Calculations on a P_As center (9-fold site) in As4Co6Hf in P-6m2, #187 (1 in 12) with PBEsol yield a density of states within about 0.4 eV of the Fermi level of 0.740 states/eV per atom.
With PBEsol, we obtain for a neutral Zr vacancy in ZrTi3C2 in P-3m1 (36-atom cell) a density of states within about 0.4 eV of the Fermi level of 0.886 states/eV per atom.
Calculations on a Ru_Rh center in CaGe2Rh in C2/m, #12 (1 in 8) with rev-vdW-DF2 yield a density of states within about 0.4 eV of the Fermi level of 0.524 states/eV per atom.
Calculations on a Zr_Ta center (next to 3 Ge, 5 Si, 2 Ta and 2 Ti) in Ge3Si5Ta2Ti6 in Pm, #6 (1 in 4) with r²SCAN+SOC yield a density of states within about 0.4 eV of the Fermi level of 0.528 states/eV per atom.
With OFR2, we obtain for Pd2Pt9V in P4/mmm, #123 a density of states within about 0.4 eV of the Fermi level of 1.312 states/eV per atom.
Calculations on Al3Co2Nb in P4/mmm, #123 with HSE06 yield a density of states within about 0.4 eV of the Fermi level of 0.335 states/eV per atom.
With HSE06, we obtain for a neutral Al-on-Y antisite in YCu3Al2 in Cmcm (24-atom cell) a density of states within about 0.4 eV of the Fermi level of 0.341 states/eV per atom.
Calculations on HfSe2Te4VZr in P1, #1 with HSE06+D3(BJ) yield a density of states within about 0.4 eV of the Fermi level of 0.258 states/eV per atom, a spin polarisation near the Fermi level of 24.66 % and a largest spin moment on one atom of 1.927 μB.
With GAM, we obtain for Al3Au4 in I4/mmm, #139 a density of states within about 0.4 eV of the Fermi level of 0.228 states/eV per atom.
Calculations on a neutral Cu_Pt center in Cu3Pt4W in C2/m, #12 (32-atom cell) with r2SCAN yield a density of states within about 0.4 eV of the Fermi level of 0.519 states/eV per atom.
Calculations on Ag2AuRh in Cmmm, #65 with r2SCAN yield a density of states within about 0.4 eV of the Fermi level of 0.636 states/eV per atom, a spin polarisation near the Fermi level of -45.57 %, a shear modulus (Hill average) of 35.84 GPa, a Young's modulus (Hill average) of 99.15 GPa, a largest spin moment on one atom of 0.897 μB and a Poisson's ratio (Hill average) of 0.383.
Calculations on a Pt_Cu center (site 3 of 3) in Cu2NiZn3 in P-3m1, #164 (1 in 12) with r²SCAN+SOC yield a density of states within about 0.4 eV of the Fermi level of 0.347 states/eV per atom.
With MS-PBEl, we obtain for Hf3NZn3 in Fd-3m, #227 a density of states within about 0.4 eV of the Fermi level of 0.576 states/eV per atom.
With WC, we obtain for Sc8TaSbS4 in Amm2 a density of states within about 0.4 eV of the Fermi level of 0.785 states/eV per atom.
With AM05, we obtain for InPt6W in P4/mmm, #123 a density of states within about 0.4 eV of the Fermi level of 0.653 states/eV per atom.
With r2SCAN, we obtain for KRuO3 in R-3m a density of states within about 0.4 eV of the Fermi level of 0.367 states/eV per atom.
Calculations on a Sr_Ca center in CCa2Co in I-42d, #122 (1 in 12) with r²SCAN+SOC yield a density of states within about 0.4 eV of the Fermi level of 0.590 states/eV per atom.
Calculations on a neutral Te_Cu center (11-fold site) in Cu2Te in C2/m, #12 (24-atom cell) with r²SCAN+D3(BJ) yield a density of states within about 0.4 eV of the Fermi level of 0.267 states/eV per atom.
With r²SCAN+rVV10, we obtain for Al6CoFe4Ru in Cmmm, #65 a density of states within about 0.4 eV of the Fermi level of 0.501 states/eV per atom, a spin polarisation near the Fermi level of -34.30 % and a largest spin moment on one atom of 2.305 μB.
Calculations on MgHf5Ir6 in Immm with rev-vdW-DF2 yield a density of states within about 0.4 eV of the Fermi level of 0.588 states/eV per atom.
With HLE17, we obtain for a neutral Mg-on-Al antisite in Mg3Y3Pt2Al in P31m (54-atom cell) a density of states within about 0.4 eV of the Fermi level of 0.719 states/eV per atom.
Calculations on Zr6TiBi2 in P-62m with r2SCAN yield a density of states within about 0.4 eV of the Fermi level of 0.745 states/eV per atom.
Calculations on As substituting for S (next to 1 Mo and 2 Re) in NbMo2ReS8 in Pmm2 (1 in 16) with rVV10 yield a density of states within about 0.4 eV of the Fermi level of 0.323 states/eV per atom.
With HSE06, we obtain for a neutral V_Pt center in PtRhScY in P4mm, #99 (32-atom cell) a density of states within about 0.4 eV of the Fermi level of 0.405 states/eV per atom.